Simulation summary

amorphous phase of In-Ga-Zn-O with 3:1:1 cation stoichiometry, Ga atom (neighbours O at 1.88, 1.96, 1.96 and 2.01 Å; H at 1.66 Å; nearest metal In at 2.95 Å; 1.66 Å from the defect) at an O vacancy holding one H (charge -1; as H on metal; the missing O was bonded to 3 In and 1 Ga; nearest metals Ga at 1.4 Å, In at 2.0 Å, In at 2.5 Å, In at 3.6 Å and Ga at 3.9 Å)
functional: LAK ΔSCF on r2SCAN geometries
remark: not checked against measurements; a learned potential made the glass; metals trap two of the electrons, and in HSE06 such forms are almost never as stable as charge +1; without the cell's charged background, about 0.2 eV higher per unit of positive charge
Ga 2p core-level binding energy shift relative to the Ga average in the defect-free film: -0.19 eV

C-covered θ-CuAl2(001) surface with Al termination (atomic C adlayer), A = 1.46 nm²
functional: RPBE//rev-vdW-DF2
remark: not checked against measurements; the surface itself rearranges; at best metastable in rev-vdW-DF2
mean reaction energy per adsorbate for forming the adlayer from CH4(g) and H2(g), at 12.3 nm⁻²: 2.63 eV

first intermediate in the aqueous cleavage of the Si-O bond of Si(OH)3-OAl(OH)2(H2O) (a cluster model of a silicate of Al) by acid hydrolysis with H3O⁺, 3 further explicit waters, etchant at 1 mol/L, associative path; at this point: adduct
functional: ωB97M-V/SMD//B3LYP-D4
Wiberg bond index (WBI) for the Si-O bond to the departing group: 0.51
IAO net charge q(Si) of the central atom: 1.91 e
IAO charge on the leaving O: -0.88 e

ordered In0.75Al0.25As (#215), B_As, alloy with ordered site occupancies
functional: hybrid DFT (HSE06)
E_ZPL (electron capture, initial charge -1): 0.60 eV
reorganization energy for electron capture by the q = -1 defect: 0.23 eV
average phonon energy for electron capture in charge state -1: 31 meV
Huang–Rhys factor (lower bound) for electron capture in the -1 charge state: 7.5
classical CC-diagram barrier to nonradiative electron trapping by a defect of charge -1: 0.15 eV
peak photon energy emitted if electron capture by the -1 charge state is radiative: 0.38 eV

elementary step CH2NH(ad) → CH2(ad) + NH(ad) on ε-TaN(10-11) terminated by N atoms
functional: harmonic transition-state theory on r2SCAN+rVV10//rev-vdW-DF2
remark: the same calculation in rev-vdW-DF2 missed its lab check on barriers
lg(k_fwd/s⁻¹) at 200 °C: -1.5
lg(k_fwd/s⁻¹) at 300 °C: 1.1
lg(k_fwd/s⁻¹) at 400 °C: 3.0
log10 of the reverse rate constant in s⁻¹ at 300 °C, per site at unit coverages: -6.9
log10 of the reactive uptake coefficient per gas-surface collision at T = 300 °C: 0.0

bare W(110), reaction AlMe3 → C3H8Al* + H* (by C-H scission; AlMe3 = trimethylaluminium) at a full inhibitor layer of acetic acid (bound by AcOH → C2H3O2* + ½ H2; 7.4 per nm²), 1.48 nm² cell
functional: r2SCAN+rVV10
remark: the inhibitors move aside, over an unknown barrier
net Bader charge of the reacting W atom at the TS: 0.46 e
net Bader charge of the reacting C atom at the TS: -1.02 e
net Bader charge of the reacting H atom at the TS: -0.22 e

bare Ru(0001) surface, reaction Ru(dmbd)(CO)3 → C9H9O3Ru* + H* (by C-H scission; Ru(dmbd)(CO)3 = tricarbonyl(2,3-dimethylbutadiene)ruthenium) at a full inhibitor layer of aniline (bound by aniline → C6H6N* + ½ H2; 1.9 per nm²), supercell area of 1.57 nm²
functional: optB88-vdW//r2SCAN+rVV10
remark: not checked against measurements; other bonds change too
ΔE_rxn (separated reactants → adsorbed products): -2.13 eV

hexagonal lanthanum(III) oxide, F_O, charge 0, spin 1/2, on the O site with 6 La at a mean 2.73 Å, about C3v symmetry, nucleus: La with 7 O at 2.37 to 2.86 Å, with the most spin, mean of 3 alike
functional: DD-PBE0 on HSE06 geometries
remark: this charge is never the stable one; the defect's images may have set the spin's place
N↑ − N↓ in the atom's Voronoi cell: 0.092 electrons